QSGW gives orthorhombic CsCdAuS2 (space group Cmme) (using the r2SCAN-rVV10 relaxed structure) a calculated direct band gap of 4.56 eV.